Compound & Space group & Theory & Result \\
\hline
Ca5Bi3O12 & P-62m & r²SCAN & density 6.12 g/cm3; formation energy with respect to competing phases 7 meV per atom; cohesion energy 4.76 eV per atom; density of states at the Fermi level 0.14 per eV per atom \\
Mn2PN3 & Imm2 & r²SCAN+rVV10 & density 4.76 g/cm3; formation energy with respect to competing phases 55 meV per atom; cohesion energy 4.82 eV per atom \\
cubic Lu3TlN & No. 221 & r²SCAN & density 12.24 g/cm3; formation energy with respect to competing phases -45 meV per atom; cohesion energy 5.04 eV per atom; density of states at the Fermi level 0.36 per eV per atom \\
tetragonal MnSbO4 & No. 109 & r²SCAN & density 6.05 g/cm3; formation energy with respect to competing phases 7 meV per atom; cohesion energy 4.64 eV per atom; density of states at the Fermi level 0.12 per eV per atom \\
orthorhombic NbWB & No. 63 & PBE & density 12.22 g/cm3; formation energy with respect to competing phases 12 meV per atom; cohesion energy 7.73 eV per atom; density of states at the Fermi level 0.32 per eV per atom \\
tetragonal Ba2FeSnO6 & No. 107 & r²SCAN & density 6.77 g/cm3; cohesion energy 5.21 eV per atom \\
tetragonal BaHg2F6 & No. 139 & r²SCAN & density 7.57 g/cm3; formation energy with respect to competing phases 41 meV per atom; cohesion energy 3.34 eV per atom \\
rhombohedral SeIBr & No. 146 & r²SCAN+D4 & density 4.18 g/cm3; formation energy with respect to competing phases 102 meV per atom \\
monoclinic Y2SbS3I3 & No. 11 & r²SCAN+D4 & density 4.14 g/cm3; formation energy with respect to competing phases 37 meV per atom \\
orthorhombic CsVTeO6 & No. 74 & r²SCAN & density 5.36 g/cm3; cohesion energy 4.60 eV per atom \\
monoclinic Cs4ThO4 & No. 12 & r²SCAN+rVV10 & density 6.12 g/cm3; formation energy with respect to competing phases -20 meV per atom; cohesion energy 4.56 eV per atom \\
rhombohedral ZnNi3O4 & No. 166 & r²SCAN & density 6.89 g/cm3; formation energy with respect to competing phases 34 meV per atom; cohesion energy 4.60 eV per atom \\
cubic Mn2NbAl & No. 225 & r²SCAN & density 6.34 g/cm3; formation energy with respect to competing phases -10 meV per atom; cohesion energy 4.35 eV per atom; density of states at the Fermi level 0.73 per eV per atom \\
cubic Gd3SnC & No. 221 & r²SCAN & density 8.27 g/cm3; formation energy with respect to competing phases -84 meV per atom; cohesion energy 5.27 eV per atom; density of states at the Fermi level 0.30 per eV per atom \\
orthorhombic LiFe2Br6 & No. 58 & r²SCAN+U+rVV10 & density 4.52 g/cm3; formation energy with respect to competing phases 48 meV per atom \\
orthorhombic Sc6NiSi3 & No. 38 & PBE & density 3.58 g/cm3; formation energy with respect to competing phases 64 meV per atom; cohesion energy 4.97 eV per atom; density of states at the Fermi level 0.95 per eV per atom \\